Computed values

We ran HSE on a (010)-oriented film of HfZr3Nb (≈14-Å-thick layer with the outermost Zr substituted by Sc, indices in the ordered crystal's lattice basis) and found that its DOS near EF (about ±0.2 eV) is 1.021 states/eV per atom.

When hexagonal Zr3Co2PdAl3 (No. 189) is calculated with vdW-DF-cx, the DOS near EF (about ±0.2 eV) is 0.556 states/eV per atom.

We ran HSE on the tetragonal Sc4Ru3Si (110) surface (No. 123) (9.1 Å thick) and found that its DOS near EF (about ±0.2 eV) is 0.533 states/eV per atom.

We ran r2SCAN+SOC on the tetragonal SrYGa4 (100) surface (No. 119) (4.2 Å thick) and found that its DOS near EF (about ±0.2 eV) is 0.679 states/eV per atom.

We ran BEEF-vdW on the hexagonal Y3Pd3Ag2 (10-11) surface (No. 193) (11.0 Å thick) and found that its DOS near EF (about ±0.2 eV) is 0.623 states/eV per atom.

When the monoclinic Nb5In2 (100) surface (No. 12) (5.0 Å thick) is calculated with HSE (remark: doubtful), the DOS near EF (about ±0.2 eV) is 0.894 states/eV per atom.

When the tetragonal Sc2O (101) surface (No. 141) (11.9 Å thick) is calculated with DFT-LDA, the DOS near EF (about ±0.2 eV) is 1.010 states/eV per atom.

We ran r2SCAN+D3(BJ) on a sheet of TiSTe (R-3m) (3 layers) and found that its DOS near EF (about ±0.2 eV) is 0.397 states/eV per atom.

When the tetragonal FeBi2 (101) surface (No. 140) (4.4 Å thick) is calculated with HSE12, the DOS near EF (about ±0.2 eV) is 0.278 states/eV per atom and the electron spin polarization in an energy window around EF is 23.27 %.

We ran HISS on the tetragonal Sr2Pd (100) surface (No. 140) (7.4 Å thick) and found that its DOS near EF (about ±0.2 eV) is 0.403 states/eV per atom.

We ran GGA-PBEsol on the monoclinic Ba3Ga2 (110) surface (No. 15) (6.1 Å thick) and found that its DOS near EF (about ±0.2 eV) is 0.977 states/eV per atom.

We ran GGA-PBEsol on the Heusler TiPd2In (110) surface (9.0 Å thick) and found that its DOS near EF (about ±0.2 eV) is 0.952 states/eV per atom.

We ran rVV10 on a freestanding sheet of monoclinic Hf2TaSe4Te2 (No. 12) (1-layer-thick film) and found that its DOS near EF (about ±0.2 eV) is 0.422 states/eV per atom.

When tetragonal LaZnSi (No. 109) is calculated with HISS, the DOS near EF (about ±0.2 eV) is 0.498 states/eV per atom.

We ran r2SCAN+rVV10 on the tetragonal W3MoCr2 (110) surface (No. 123) (6.5 Å thick) and found that its DOS near EF (about ±0.2 eV) is 0.858 states/eV per atom.

When the orthorhombic Au2ZnAl2 (100) surface (No. 59) (10.7 Å thick) is calculated with GGA-PBEsol, the DOS near EF (about ±0.2 eV) is 0.323 states/eV per atom.